Simulation summary

Compound; Case; Theory; Remark; Result
gaseous MoO2FCl⁻; doublet, anion of: chlorofluorodioxomolybdenum; ωB97X-D3(BJ); -; "net Hirshfeld charge on the Mo atom 0.69 e; partial charge per O atom (Hirshfeld) -0.47 e; net Hirshfeld charge on the F atom -0.36 e; net Hirshfeld charge on the Cl atom -0.38 e; Hirshfeld spin density on Mo 0.81; spin population (Hirshfeld) of each oxygen atom 0.03"
gaseous MoCp(NH2)⁺; quartet, cation of: amido(cyclopentadienyl)molybdenum; ωB97X-D3(BJ); -; "net Hirshfeld charge on the Mo atom 0.77 e; Hirshfeld charge of the cyclopentadienyl ligand 0.28 e; Hirshfeld partial charge on the amido ligand -0.05 e; Hirshfeld spin density on Mo 2.73; Hirshfeld spin density on the cyclopentadienyl ligand 0.22; Hirshfeld spin population ρ_s(amido) 0.06"
gaseous Mo(NtBu)2F2⁺; doublet, cation of: bis(tert-butylimido)difluoromolybdenum; ωB97X-D3(BJ); -; "net Hirshfeld charge on the Mo atom 1.01 e; Hirshfeld charge on each tert-butylimido ligand 0.21 e; partial charge per F atom (Hirshfeld) -0.21 e; Hirshfeld spin density on Mo -0.22; Hirshfeld spin population on each tert-butylimido ligand 0.62; spin population (Hirshfeld) of each fluorine atom -0.01"
gaseous MoBr(CO)3⁺; triplet, cation of: bromotricarbonylmolybdenum; ωB97X-D3(BJ); -; "net Hirshfeld charge on the Mo atom 0.61 e; net Hirshfeld charge on the Br atom -0.01 e; lowest net charge of one carbonyl ligand from Hirshfeld population analysis 0.10 e; most positive Hirshfeld charge on a single CO ligand 0.19 e; Hirshfeld spin density on Mo 1.35; Hirshfeld spin density on Br 0.24"
gaseous Mo(CO)6; name: hexacarbonylmolybdenum; ωB97X-D3(BJ); -; "net Hirshfeld charge on the Mo atom 0.18 e; charge per CO ligand (Hirshfeld) -0.03 e"
gaseous Mo(EtCp)(CO); name: carbonyl(ethylcyclopentadienyl)molybdenum; ωB97X-D3(BJ); -; "net Hirshfeld charge on the Mo atom 0.40 e; q_Hirshfeld(EtCp) -0.12 e; Hirshfeld charge of the carbonyl ligand -0.27 e; Hirshfeld spin density on Mo 0.91; Hirshfeld spin population on the ethylcyclopentadienyl ligand 0.12; Hirshfeld fragment spin population ρ_spin of the carbonyl ligand -0.03"
gaseous Mo(NtBu)(NH2)2; name: diamido(tert-butylimido)molybdenum; ωB97X-D3(BJ); a ground state's spin is unsure; "net Hirshfeld charge on the Mo atom 0.46 e; q_Hirshfeld(NtBu) -0.18 e; net Hirshfeld charge per NH₂ group -0.14 e"
gaseous MoCp2(OMe); name: bis(cyclopentadienyl)(methoxo)molybdenum; ωB97X-D3(BJ); -; "net Hirshfeld charge on the Mo atom 0.47 e; Hirshfeld fragment charge of each Cp -0.08 e; methoxy group Hirshfeld charge q(OMe) -0.31 e; Hirshfeld spin density on Mo 0.74; Hirshfeld spin population on each cyclopentadienyl ligand 0.10; methoxido ligand spin population from Hirshfeld analysis 0.07"
gaseous Mo(MeCp)(CO)(NO)⁺; doublet, cation of: carbonyl(methylcyclopentadienyl)(nitrosyl)molybdenum; ωB97X-D3(BJ); -; "net Hirshfeld charge on the Mo atom 0.61 e; Hirshfeld charge of the methylcyclopentadienyl group 0.31 e; Hirshfeld charge of the carbonyl ligand 0.13 e; Hirshfeld charge on the nitrosyl ligand -0.06 e; Hirshfeld spin density on Mo 1.11; methylcyclopentadienyl Hirshfeld spin population 0.09"
gaseous MoCl⁺; quintet, cation of: molybdenum monochloride; ωB97X-D3(BJ); -; "net Hirshfeld charge on the Mo atom 1.09 e; net Hirshfeld charge on the Cl atom -0.10 e; Hirshfeld spin density on Mo 3.79; Hirshfeld spin density on Cl 0.21"
gaseous MoSF3⁺; singlet, cation of: trifluorosulfidomolybdenum; ωB97X-D3(BJ); -; "net Hirshfeld charge on the Mo atom 1.14 e; net Hirshfeld charge on the S atom 0.19 e; partial charge per F atom (Hirshfeld) -0.11 e"
gaseous Mo(EtCp); name: (ethylcyclopentadienyl)molybdenum; ωB97X-D3(BJ); -; "net Hirshfeld charge on the Mo atom 0.19 e; q_Hirshfeld(EtCp) -0.19 e; Hirshfeld spin density on Mo 4.60; Hirshfeld spin population on the ethylcyclopentadienyl ligand 0.40"
gaseous MoO2(NH2)⁻; singlet, anion of: amidodioxomolybdenum; ωB97X-D3(BJ); -; "net Hirshfeld charge on the Mo atom 0.31 e; partial charge per O atom (Hirshfeld) -0.53 e; Hirshfeld partial charge on the amido ligand -0.25 e"
gaseous Mo(CO)4(PH3); name: tetracarbonyl(phosphine)molybdenum; ωB97X-D3(BJ); -; "net Hirshfeld charge on the Mo atom 0.22 e; lowest net charge of one carbonyl ligand from Hirshfeld population analysis -0.16 e; most positive Hirshfeld charge on a single CO ligand -0.07 e; phosphine ligand charge (Hirshfeld) 0.15 e"
gaseous MoCp2(OH)2⁻; quartet, rearranged, anion of: bis(cyclopentadienyl)dihydroxomolybdenum; ωB97X-D3(BJ); a ground state's spin is unsure; "net Hirshfeld charge on the Mo atom 0.59 e; Hirshfeld spin density on Mo 2.33"
gaseous MoO(acac)⁻; singlet, anion of: (acetylacetonato)oxomolybdenum; ωB97X-D3(BJ); -; "net Hirshfeld charge on the Mo atom 0.35 e; Hirshfeld charge of the monatomic O ligand on the Mo center -0.50 e; sum of Hirshfeld atomic charges over the acetylacetonate ligand -0.85 e"
gaseous Mo(NtBu)Me2⁺; doublet, cation of: (tert-butylimido)dimethylmolybdenum; ωB97X-D3(BJ); -; "net Hirshfeld charge on the Mo atom 0.90 e; q_Hirshfeld(NtBu) 0.14 e; q_Hirshfeld per Me ligand -0.02 e; Hirshfeld spin density on Mo 1.03; Hirshfeld spin population on the NtBu ligand -0.09; Hirshfeld spin population on each methyl ligand 0.03"
gaseous MoCl4(OEt); name: tetrachloro(ethoxo)molybdenum; ωB97X-D3(BJ); -; "net Hirshfeld charge on the Mo atom 0.72 e; minimum Hirshfeld atomic charge q(Cl) -0.23 e; most positive Cl net atomic charge by Hirshfeld partitioning -0.16 e; q_Hirshfeld(OEt) 0.05 e; Hirshfeld spin density on Mo 0.79; minimum stockholder (Hirshfeld) spin population at an individual Cl atom 0.05"
gaseous Mo(C2Me2)(CO)4⁻; doublet, anion of: (2-butyne)tetracarbonylmolybdenum; ωB97X-D3(BJ); -; "net Hirshfeld charge on the Mo atom 0.25 e; Hirshfeld charge on the 2-butyne ligand -0.35 e; lowest net charge of one carbonyl ligand from Hirshfeld population analysis -0.29 e; most positive Hirshfeld charge on a single CO ligand -0.16 e; Hirshfeld spin density on Mo 0.33; Hirshfeld spin population on the 2-butyne ligand 0.14"
gaseous MoCl3(OtBu); name: (tert-butoxo)trichloromolybdenum; ωB97X-D3(BJ); -; "net Hirshfeld charge on the Mo atom 0.65 e; minimum Hirshfeld atomic charge q(Cl) -0.21 e; most positive Cl net atomic charge by Hirshfeld partitioning -0.20 e; Hirshfeld charge q(OtBu) -0.04 e; Hirshfeld spin density on Mo 1.54; minimum stockholder (Hirshfeld) spin population at an individual Cl atom 0.12"
gaseous MoHF5⁻; doublet, anion of: pentafluorohydridomolybdenum; ωB97X-D3(BJ); -; "net Hirshfeld charge on the Mo atom 0.76 e; net Hirshfeld charge on the H atom -0.16 e; minimum Hirshfeld atomic charge q(F) -0.36 e; most positive F net atomic charge by Hirshfeld partitioning -0.28 e; Hirshfeld spin density on Mo 0.83; Hirshfeld spin density on H 0.00"
gaseous Mo(NMe2)2⁺; quartet, cation of: bis(dimethylamido)molybdenum; ωB97X-D3(BJ); -; "net Hirshfeld charge on the Mo atom 0.68 e; Hirshfeld charge q(NMe2) of each dimethylamido ligand 0.16 e; Hirshfeld spin density on Mo 2.80; Hirshfeld spin population per dimethylamido ligand 0.10"
gaseous MoF4Cl⁺; singlet, cation of: chlorotetrafluoromolybdenum; ωB97X-D3(BJ); -; "net Hirshfeld charge on the Mo atom 1.22 e; partial charge per F atom (Hirshfeld) -0.10 e; net Hirshfeld charge on the Cl atom 0.19 e"
gaseous MoCp(allyl)(CO)⁻; doublet, anion of: (allyl)(carbonyl)(cyclopentadienyl)molybdenum; ωB97X-D3(BJ); -; "net Hirshfeld charge on the Mo atom 0.34 e; Hirshfeld charge of the cyclopentadienyl ligand -0.40 e; sum of Hirshfeld atomic charges over the allyl ligand -0.54 e; Hirshfeld charge of the carbonyl ligand -0.40 e; Hirshfeld spin density on Mo 0.76; Hirshfeld spin density on the cyclopentadienyl ligand 0.12"
gaseous MoCl5(SH)⁻; doublet, anion of: pentachloro(sulfanyl)molybdenum; ωB97X-D3(BJ); -; "net Hirshfeld charge on the Mo atom 0.58 e; minimum Hirshfeld atomic charge q(Cl) -0.35 e; most positive Cl net atomic charge by Hirshfeld partitioning -0.26 e; Hirshfeld (stockholder) charge of the sulphanyl (SH) ligand -0.16 e; Hirshfeld spin density on Mo 0.85; minimum stockholder (Hirshfeld) spin population at an individual Cl atom 0.00"
gaseous MoCl3(PMe3)2⁺; triplet, cation of: trichlorobis(trimethylphosphine)molybdenum; ωB97X-D3(BJ); -; "net Hirshfeld charge on the Mo atom 0.51 e; partial charge per Cl atom (Hirshfeld) -0.11 e; Hirshfeld charge on each trimethylphosphine ligand 0.41 e; Hirshfeld spin density on Mo 1.60; spin population (Hirshfeld) of each chlorine atom 0.10; Hirshfeld spin population on each trimethylphosphine ligand 0.05"
gaseous MoCl(CO); name: carbonylchloromolybdenum; ωB97X-D3(BJ); -; "net Hirshfeld charge on the Mo atom 0.36 e; net Hirshfeld charge on the Cl atom -0.33 e; Hirshfeld charge of the carbonyl ligand -0.04 e; Hirshfeld spin density on Mo 4.38; Hirshfeld spin density on Cl 0.14; Hirshfeld fragment spin population ρ_spin of the carbonyl ligand 0.49"
gaseous Mo(CO)2(PMe3)⁺; doublet, cation of: dicarbonyl(trimethylphosphine)molybdenum; ωB97X-D3(BJ); -; "net Hirshfeld charge on the Mo atom 0.59 e; charge per CO ligand (Hirshfeld) -0.04 e; Hirshfeld charge on the trimethylphosphine ligand 0.49 e; Hirshfeld spin density on Mo 0.80; Hirshfeld spin population on each CO ligand 0.07; Hirshfeld-integrated spin density ρ_s on the PMe3 group 0.07"
gaseous MoO2Br⁺; singlet, cation of: bromodioxomolybdenum; ωB97X-D3(BJ); -; "net Hirshfeld charge on the Mo atom 1.24 e; partial charge per O atom (Hirshfeld) -0.17 e; net Hirshfeld charge on the Br atom 0.10 e"
gaseous Mo(EtCp)⁻; septet, anion of: (ethylcyclopentadienyl)molybdenum; ωB97X-D3(BJ); -; "net Hirshfeld charge on the Mo atom -0.41 e; q_Hirshfeld(EtCp) -0.59 e; Hirshfeld spin density on Mo 5.54; Hirshfeld spin population on the ethylcyclopentadienyl ligand 0.46"
gaseous MoCl5(OH); name: pentachloro(hydroxo)molybdenum; ωB97X-D3(BJ); -; "net Hirshfeld charge on the Mo atom 0.78 e; minimum Hirshfeld atomic charge q(Cl) -0.21 e; most positive Cl net atomic charge by Hirshfeld partitioning -0.12 e; Hirshfeld partial charge of the OH fragment -0.04 e"
gaseous Mo(NCMe)2⁺; sextet, cation of: bis(acetonitrile)molybdenum; ωB97X-D3(BJ); -; "net Hirshfeld charge on the Mo atom 0.45 e; Hirshfeld charge on each acetonitrile ligand 0.27 e; Hirshfeld spin density on Mo 4.65; Hirshfeld spin population on each acetonitrile ligand 0.18"